Calculated properties

crystal, symmetry, case, functional, remark, result
zinc-blende SiGe, F-43m, "S on Si's site, an ordered alloy, charge +1, spin 1/2, about Td symmetry, nucleus: Ge with 4 Si at 2.40 Å, 7.75 Å from the atom with the most spin, mean of 12 alike", HSE, the isotropic part lacks core polarization, a_iso(⁷³Ge) -2.02 MHz; ⁷³Ge dipolar hyperfine constant T (A∥ = a_iso + 2T) -0.10 MHz
tetragonal strontium titanate, -, "Au_Ti defect, spin-polarized, total moment 0 μB at charge state +1 and 1 μB at charge state 0", r²SCAN, one charge is never the lowest (negative U); depends on the cell's size; may include a distortion of the host itself; such energies were too low in their lab check, "Franck-Condon photoionization energy for electron release from charge 0 2.03 eV; vertical PL energy, valence band hole captured by the defect at q = 0 0.27 eV"